First-principles data

r2SCAN+rVV10 gives ReTl$_2$I$_2$Cl$_4$ in C2/m, #12 a minimum rhenium–chlorine bond distance d$_{min}$ of 2.36 Å, a minimum rhenium–iodine bond distance d$_{min}$ of 2.73 Å and a minimum thallium–chlorine bond distance d$_{min}$ of 3.33 Å.